Calculated properties

PbGeTi2O6 in I4mm / PBE+rVV10L / calculated band gap 1.66 eV
LaNbC2 in R-3m, lattice parameters set to YNbC2 values / r²SCAN / density of states at the Fermi level 0.170 states/eV per atom / mean Fermi velocity 4.538 10⁵ m/s
VW in I41/amd, (001) plane strained biaxially by -4.5% / PBEsol / strain normal to the (001) plane 4.617 %
manganese phosphorus trisulfide in C2/m, (001) plane strained biaxially by +0.8% / TASK / calculated smallest direct gap 2.518 eV; vs experiment: unstrained MnPS3 (monoclinic, C2/m): band gap = 3.0 eV
SnGeTe2 in C2/m, +1.5% biaxial strain in the (100) plane / PET-MAD-S 1.6 (machine-learned potential) / volume 30.3 Å³/atom
Pb3SnRu2O9 in P4/mmm, +0.5% biaxial strain in the (110) plane / SevenNet-0 (machine-learned potential) / volume 13.3 Å³/atom
Sn5C2Ge3 in I-4m2 / PET-OMAD-S (machine-learned potential) / volume 22.8 Å³/atom
CuZnO2 in P-6m2 / HSE03 (remark: doubtful) / net moment 0.07 μB/atom